compound; space group; method; average plasma frequency ω_p [eV]
IrCuBe₂; Fm3̄m; r2SCAN, from the Fermi surface; 7.72